Computed values

## TiCl2 (R3m), sheet, 4 layers
HSE06+D3(BJ) results
electron effective mass m*: 1.21 m_0

## La₈AgGa₂ (C2/m, no. 12)
PET-MAD-S 1.6 (machine-learned potential) results
remark: without LO-TO splitting
ω_max(Γ): 137 cm^-1